Simulation summary

LAK ΔSCF on r2SCAN geometries gives an In atom (neighbours O at 2.08, 2.08, 2.15, 2.21 and 2.31 Å; nearest metal In at 3.00 Å) in low-density a-InGaZnO₄ (ρ = 5.24 g/cm³) (defect-free, quenched sample 6) (remark: not checked against measurements; a learned potential made the glass) a core-level In 3d binding-energy shift (relative to its element's mean in the defect-free film) of 0.11 eV.